Computed values

* GdH3 (P-3c1), (10-10) surface, ending in GdH3 over H, from the bulk band edges: HSE06 VBM depth below vacuum 2.8 eV
* Be2 S1 Se1 (1 0 3) (#122), top layer half a layer of Be, then Se, from the bulk band edges: HSE06 VBM depth below vacuum 6.8 eV
* As2 Ba1 Sr1 (11-20) (#189), top layer Sr, then 2 Sr, from the bulk band edges: r²SCAN+rVV10 VBM depth below vacuum 2.2 eV
* C12H12F4O8Zn (0 1 -1) (#2), top layer half a layer of H, then H, from the bulk band edges: r²SCAN+rVV10 VBM depth below vacuum 6.0 eV
* Ba1 F4 Mo1 O1 (0 1 0) (#57), top layer 3 F, then Ba, from the bulk band edges: HSE06 VBM depth below vacuum 4.8 eV
* Ag2 Ga1 Sc1 Se4 (1 1 0) (#82), top layer AgGaSe2, then Se, from the bulk band edges: HSE06 VBM depth below vacuum 6.6 eV
* paracostibite CoSbS (1 0 0), top layer SbS, then Co, from the bulk band edges: HSE06 VBM depth below vacuum 5.3 eV
* Al1 La3 S7 Zn1 (0001) (#173), top layer S (out of 4 S), then 3 La, from the bulk band edges: r2SCAN VBM depth below vacuum 5.3 eV